DFT results

[PBEsol on HSE06 geometries] amorphous SiO2 on amorphous InGaZnO4, model's 11 Ga atoms bonded to five O in the amorphous InGaZnO4 in a stack (remark: atoms' shifts narrowly missed their lab check; one small model of the interface): average initial-state binding-energy shift ΔEB of the Ga 2p level from its mean in the interior of the amorphous InGaZnO4 = 0.01 eV, lowest initial-state contribution to the gallium 2p chemical shift from the mean peak position inside the amorphous InGaZnO4 = -0.20 eV, max initial-state ΔEB(Ga 2p) relative to the average EB inside the amorphous InGaZnO4 = 0.35 eV
[PBEsol on HSE06 geometries] non-crystalline Al2O3 layer over a non-crystalline In3GaZn2O8 underlayer, model's 8 Ga atoms bonded to four O in the amorphous In3GaZn2O8 in a stack (remark: atoms' shifts narrowly missed their lab check; one small model of the interface): average initial-state binding-energy shift ΔEB of the Ga 2p level from its mean in the interior of the amorphous In3GaZn2O8 = -0.06 eV, lowest initial-state contribution to the gallium 2p chemical shift from the mean peak position inside the amorphous In3GaZn2O8 = -0.60 eV, max initial-state ΔEB(Ga 2p) relative to the average EB inside the amorphous In3GaZn2O8 = 0.24 eV
[PBEsol on HSE06 geometries] In0.5Ga0.5As grown pseudomorphically on InP(001), model's 24 Ga atoms bonded to four As in the In0.5Ga0.5As in a stack (remark: atoms' shifts narrowly missed their lab check; one small model of the interface; the alloy is an ordered stand-in): average initial-state binding-energy shift ΔEB of the Ga 2p level from its mean in the interior of the In0.5Ga0.5As = 0.00 eV, minimum Ga 2p binding-energy shift in the initial-state approximation, referenced to the mean line inside the In0.5Ga0.5As = -0.01 eV, maximum initial-state Ga 2p binding energy with the mean line inside the In0.5Ga0.5As taken as zero = 0.01 eV
[PBEsol on HSE06 geometries] Al2O3/GaAs(001) stack (As-terminated substrate), model's 48 Ga atoms bonded to four As in the GaAs in a stack (remark: atoms' shifts narrowly missed their lab check; one small model of the interface): average initial-state binding-energy shift ΔEB of the Ga 2p level from its mean in the interior of the GaAs = -0.01 eV, minimum Ga 2p binding-energy shift in the initial-state approximation, referenced to the mean line inside the GaAs = -0.25 eV, maximum initial-state Ga 2p binding energy with the mean line inside the GaAs taken as zero = 0.22 eV
[PBEsol on HSE06 geometries] Al0.5Ga0.5N grown pseudomorphically on GaN(0001), model's 40 Ga atoms bonded to four N in the Al0.5Ga0.5N in a stack (remark: atoms' shifts narrowly missed their lab check; one small model of the interface; the alloy is an ordered stand-in; includes this model's interface dipole): average initial-state binding-energy shift ΔEB of the Ga 2p level from its mean in the interior of the GaN = 0.11 eV, minimum Ga 2p binding-energy shift in the initial-state approximation, referenced to the mean line inside the GaN = 0.01 eV, maximum initial-state Ga 2p binding energy with the mean line inside the GaN taken as zero = 0.20 eV
[PBEsol on HSE06 geometries] amorphous Al2O3 on amorphous InGaZnO4, model's 12 Ga atoms bonded to four O in the amorphous InGaZnO4 in a stack (remark: atoms' shifts narrowly missed their lab check; one small model of the interface): average initial-state binding-energy shift ΔEB of the Ga 2p level from its mean in the interior of the amorphous InGaZnO4 = -0.03 eV, lowest initial-state contribution to the gallium 2p chemical shift from the mean peak position inside the amorphous InGaZnO4 = -0.84 eV, max initial-state ΔEB(Ga 2p) relative to the average EB inside the amorphous InGaZnO4 = 0.36 eV
[PBEsol on HSE06 geometries] pseudomorphic In0.5Ga0.5P on GaAs(001), model's 40 Ga atoms bonded to four As in the GaAs in a stack (remark: atoms' shifts narrowly missed their lab check; one small model of the interface; the alloy is an ordered stand-in): average initial-state binding-energy shift ΔEB of the Ga 2p level from its mean in the interior of the GaAs = 0.00 eV, minimum Ga 2p binding-energy shift in the initial-state approximation, referenced to the mean line inside the GaAs = -0.02 eV, maximum initial-state Ga 2p binding energy with the mean line inside the GaAs taken as zero = 0.02 eV
[PBEsol on HSE06 geometries] SiO2 on polar Al0.25Ga0.75N surfaces, model's 2 Ga atoms bonded to three N and one H in the Al0.25Ga0.75N in a stack (remark: atoms' shifts narrowly missed their lab check; one small model of the interface): average initial-state binding-energy shift ΔEB of the Ga 2p level from its mean in the interior of the Al0.25Ga0.75N = -0.43 eV, minimum Ga 2p binding-energy shift in the initial-state approximation, referenced to the mean line inside the Al0.25Ga0.75N = -0.46 eV, maximum initial-state Ga 2p binding energy with the mean line inside the Al0.25Ga0.75N taken as zero = -0.40 eV